Simulation summary

CsCl-type AlRu, iridium-on-aluminum substitution (IrAl) / RPBE (remark: not checked against measurements) / relaxation volume: 2.6 Å³ / local moment on the solute: 0.7 μB / change in the total moment from the defect: 1.8 μB / slope of the formation energy with tensile biaxial strain in the (001) plane: -33 meV/% / slope of the formation energy with tensile strain under uniaxial stress along [100]: -11 meV/%
*H2O → *OH + *H on NiSi2(111) (Si-terminated) / harmonic transition-state theory on optB88-vdW//rev-vdW-DF2 (remark: the same calculation in rev-vdW-DF2 missed its lab check on barriers) / log10 of the forward rate constant in s⁻¹ (200 °C): 8.4 / log10 of the forward rate constant in s⁻¹ (300 °C): 9.0 / log10 of the forward rate constant in s⁻¹ (400 °C): 9.5 / log10 of the backward rate constant in s⁻¹ (300 °C, per site at unit coverages): -2.4 / log10 of the reaction probability per collision from the gas (300 °C): -4.1
Y,Ge-codoped polar orthorhombic (Pca2_1) ZrO2 with Y on 12.5% and Ge on 6.25% of the cation sites and compensating vacancies on 3.12% of the O sites, fully relaxed, one Zr26Y4Ge2O62 special quasirandom structure (SQS), single-domain, x_1 along the long axis and x_3 along P, with P referenced to fluorite / LDA (remark: not checked against measurements; the polar phase is strongly distorted; functionals disagree widely) / piezoelectric constant e33: -1.22 C/m²
Co(CH2CHCH2)(CO)2/CoSi(100) with mixed Co/Si termination / RPBE//rev-vdW-DF2 (remark: the same calculation in rev-vdW-DF2 missed its lab check) / formation energy (against Co(s), CH4(g), H2O(g) and H2(g)): 6.36 eV
gaseous W(CO)5(py), py: pyridine / PBE0-D3(BJ) / shortest W-C distance (centre to ligand): 1.978 Å / longest W-C distance (centre to ligand): 2.036 Å / W-N distance (centre to ligand): 2.276 Å / intrinsic atomic orbital charge on the central W: 0.24 e / Bader charge on the central W: 1.56 e
the gas-phase abstraction MoO2F2 + CH3 → MoO2F + CH3F / ωB97M-V//ωB97X-D3(BJ) / Eckart tunneling factor at the highest transition state (100 °C): 2 / Eckart tunneling factor at the highest transition state (200 °C): 1.5 / Eckart tunneling factor at the highest transition state (300 °C): 1.3 / Eckart tunneling factor at the highest transition state (400 °C): 1.2
Ni(CH3NC(CH3)NCH2)(Me-amd) adsorbed on Ni-terminated δ-Ni2Si(100) (axes b < a < c), Me-amd: N,N'-dimethylacetamidinate / rev-vdW-DF2 / net Bader charge on the adsorbate: -1.09 e / work function change on adsorption (one adsorbate per 1.57 nm²): -1.24 eV / highest harmonic wavenumber of the adsorbate: 3068 cm-1
amorphous 2:1:2 indium-gallium-zinc oxide, Zn atom (bonded to 4 O at 1.90 to 2.10 Å), defect-free quenched configuration #3 / r2SCAN (remark: such values missed their lab check; a learned potential made the glass) / quadrupole coupling C_Q of ⁶⁷Zn: -23.8 MHz / field-gradient asymmetry η: 0.46
HfO2, recoil event initiated on the oxygen sublattice, monoclinic baddeleyite structure, axes a < b < c, β = 99°, bonded to 4 Hf, 192-atom cell at 0 K, kicked along [0.17 -1 0.28], 30° from pointing at a bonded neighbour, on a line that passes 1.1 Å from the Hf atom 1.9 Å ahead, one trajectory after a recoil of 35.7 eV / r2SCAN molecular dynamics / potential energy over the perfect crystal's (at 27.34 fs): 21.34 eV / potential energy over the perfect crystal's (at 41.64 fs): 20.14 eV / potential energy over the perfect crystal's (at 61.53 fs): 21.39 eV / potential energy over the perfect crystal's (at 93.53 fs): 24.08 eV / potential energy over the perfect crystal's (at 139.62 fs): 19.47 eV / potential energy over the perfect crystal's (at 208.91 fs): 18.54 eV
an O vacancy near the interface of amorphous HfO2 on amorphous In3GaZn2O8, 6.0 Å into the amorphous HfO2 from interface 2, total charge +1, reaction: H in the O vacancy → the vacancy + H on a nearby anion / HSE06 (remark: one path at one site in one model; may include a change elsewhere in the stack; not checked against measurements) / forward barrier: 2.85 eV
SiF/IrSi(011), Si-terminated (axes b < a < c), periodic surface cell of 1.57 square nanometres / RPBE//rev-vdW-DF2 (remark: not checked against measurements) / mean formation energy per adsorbate (0.6 per nm², against HF(g), SiH4(g) and H2(g)): -1.80 eV / mean formation energy per adsorbate (2.5 per nm², against HF(g), SiH4(g) and H2(g)): -1.97 eV / mean formation energy per adsorbate (5.1 per nm², against HF(g), SiH4(g) and H2(g)): -1.88 eV / mean formation energy per adsorbate (5.7 per nm², against HF(g), SiH4(g) and H2(g)): -1.75 eV / mean formation energy per adsorbate (6.4 per nm², against HF(g), SiH4(g) and H2(g)): -1.64 eV / mean formation energy per adsorbate (7.6 per nm², against HF(g), SiH4(g) and H2(g)): -1.40 eV
alpha-Al2O3 (R-3c), Sb on Al's site, net spin 1 μB at charge -3 and 0 μB at charge -4, in a metastable form at charge -4 / HSE06 (remark: one charge is never the lowest (negative U); an unsure charge correction; such values missed their lab check) / emission width at 0 K (hole capture at charge -4): 0.68 eV
Y,Gd-codoped polar orthorhombic (Pca2_1) HfO2 with Y on 3.12% and Gd on 3.12% of the cation sites and compensating vacancies on 1.56% of the O sites, zero stress, single Hf30YGdO63 SQS, homogeneous polarization switching via Pbcm, O ions crossing the cation planes / LDA (remark: not checked against measurements) / switching barrier: 159.8 meV per formula unit / energy of the reversed state relative to the start, with the dopants left in place: 2.8 meV per formula unit / spontaneous polarization (half the charge switched along c): 66.8 μC/cm²
p(2×2) buckled-dimer reconstruction of clean Si(100), band of the antisymmetric C-H stretch of CH3 bonded to N (mixed with the antisymmetric C-H stretch of CH3 bonded to C; the higher in wavenumber of 2 such; 6 modes per cell) at the reacting site after the step Hf(NEtMe)4 → Hf(NEtMe)3* + NEtMe*, slab model with a cell area of 1.2 nm² / rev-vdW-DF2 (remark: the product may have lower forms) / mean length of the stretching bonds: 1.104 Å
WCl5 adsorbate on the (101) surface of α-cristobalite SiO2 with a single silanol coverage of 4.9 per nm², not dissociated, surface concentration 0.61E14 cm-2 / rev-vdW-DF2//r2SCAN+rVV10 (remark: the same calculation in r2SCAN+rVV10 missed its lab check) / adsorption energy (negative if bound): -0.88 eV
cleavage of the InBr3–CO bond in gas-phase InBr3(CO) / B2GP-PLYP-D3(BJ)//ωB97X-D3(BJ) (remark: not checked against measurements) / bond dissociation energy at 0 K: 0.32 eV
InGaZnO4 in the amorphous state, O atom (bonded to 2 In, 1 Ga and 1 Zn; 2.75 Å from the defect) at an O vacancy holding one H (charge +1; as H on metal; the missing O was bonded to 2 In and 1 Ga; nearest metals Ga at 1.9 Å, In at 2.1 Å, In at 2.7 Å, In at 3.5 Å and In at 3.6 Å) / r2SCAN (remark: not checked against measurements; a learned potential made the glass; without the cell's charged background, about 0.2 eV higher per unit of positive charge; with the core hole its sign may differ) / initial-state O 1s binding-energy shift (relative to its element's mean in the defect-free film): 0.06 eV / initial-state O 1s binding-energy shift (relative to the same atom without the defect): 0.04 eV
I adatom on Si/Ti-terminated Ti5Si3(0001) / detailed balance with unit sticking on optB88-vdW//rev-vdW-DF2 (remark: the same calculation in rev-vdW-DF2 missed its lab check on binding energies; the program warned about an electronic state) / log10 of the desorption rate constant in s⁻¹ (200 °C): -28.4 / log10 of the desorption rate constant in s⁻¹ (300 °C): -20.9 / log10 of the desorption rate constant in s⁻¹ (400 °C): -15.7
beta-Si3N4 (P63/m, no. 176), rhodium-on-silicon substitution (RhSi), total spin moment of 0 μB in the +1 charge state and 1 μB in the 0 charge state / HSE06 / mass-weighted displacement ΔQ between the charge states (+1/0): 1.54 amu^½ Å / largest displacement of an atom between the charge states (+1/0): 0.12 Å
N at the Rh(111)/β-Si3N4(0001) coincidence interface, A = 1.56 nm² per solute, coincidence lattice of 25:3 surface meshes, azimuthal rotation 30°, Si3N4 strained by 2% and 2% / r2SCAN (remark: this method missed its lab check; an idealized interface, with no sites tried inside the Si3N4; the host has moments that may be an artifact; may not be fully relaxed) / Rice-Wang change in the work of separation per solute atom (negative if embrittling) (solute on the Rh fracture surface): -0.80 eV / change in the work of separation per area (solute on the Rh fracture surface): -0.08 J/m²
the reaction Zr(N(CH3)2)(Cp)* → Zr(N(CH3)2)* + (Cp)* on Si-terminated ZrSi2(021) (axes c < a < b) / harmonic transition-state theory on r2SCAN+rVV10//rev-vdW-DF2 (remark: the same calculation in rev-vdW-DF2 missed its lab check on barriers; the barrier may be too low, as DFT didn't follow the whole path; a much lower path may exist) / log10 of the forward rate constant in s⁻¹ (200 °C): -5.6 / log10 of the forward rate constant in s⁻¹ (300 °C): -2.0 / log10 of the forward rate constant in s⁻¹ (400 °C): 0.5 / log10 of the backward rate constant in s⁻¹ (300 °C, per site at unit coverages): 5.6
bare W(110), one impact of a neutral 15 eV Ar atom, incident along the normal, on a line that passes 0.87 Å from W at the top and 0.84 Å from W 2.1 Å below the top, slab at 0 K, at the moment of the greatest force on the projectile / r2SCAN+rVV10 on r2SCAN geometries (remark: not checked against measurements; one trajectory, not a mean) / potential energy (relative to the slab at rest and the projectile far away): 10.66 eV
aqueous [WO2(C2H4NO2)(OH)2]⁻, distorted octahedral, singlet, ligand bound by 1 amine N and 1 carboxyl O; ligand, in any protonation state: glycinate / B3LYP-D4/C-PCM with no outer waters / O-H bond length of the most positive H: 0.969 Å / zero-point energy: 269.5 kJ/mol / coordination number of W: 6
gas-phase dissociative ionization e⁻ + Ga(EtCp)Me2 → Ga(EtCp)Me⁺ + CH3 + 2 e⁻ / r2SCAN-D4//ωB97X-D3(BJ) (remark: not checked against measurements) / thermochemical threshold energy at 0 K: 8.21 eV